With PBE+D3(BJ), we obtain for monoclinic ReMo3S4Se4 (space group Pm, no. 6) a mass density of 6.919 g/cm³, an average nearest-neighbor distance of 2.440 Å, a cell length a of 5.547 Å, a cell length b of 3.193 Å, a lattice parameter c of 12.44 Å and an angle β between the conventional lattice vectors a and c of 90.66 °.
With rVV10, we obtain for monoclinic MoPtSe4 (space group P2/m, no. 10) (remark: not the ground state) a mass density of 7.536 g/cm³, an average nearest-neighbor distance of 2.577 Å, a cell length a of 5.583 Å, a cell length b of 3.612 Å, a lattice parameter c of 6.633 Å and an angle β between the conventional lattice vectors a and c of 91.12 °.